Simulation summary

| formula | functional | temperature coefficient of resistance (TCR) at 300 K [% per K] | ρ(77 K) [micro-ohm cm] | 300 K resistivity of a 8 nm line along the most conductive of the three axes [micro-ohm cm] | 300 K current-weighted mean free path of conduction electrons [nm] | Drude relaxation time at 300 K [fs] | electron thermal conductivity k_e at 300 K (WF law) [W/mK] |
|---|---|---|---|---|---|---|---|
| super-Cmcm indium antimonide | r²SCAN | 0.34 | 6.3 | 26 | 5.4 | 4.3 | 26 |